Computed values

## amorphous InGaZnO4 of low density (5.24 g/cm³), Zn atom (neighbours O at 1.91, 1.94 and 1.95 Å; nearest metal Ga at 3.02 Å; 3.47 Å from the defect) at interstitial H (charge +1; as a hydroxyl; nearest metals Zn at 2.6 Å, Zn at 2.6 Å, In at 2.8 Å, In at 2.9 Å and Ga at 3.2 Å)
LAK on r2SCAN geometries results
remark: such values missed their lab check; a learned potential made the glass
electric quadrupole interaction constant C_Q(⁶⁷Zn): 47.4 MHz
asymmetry parameter η of the electric field gradient tensor: 0.39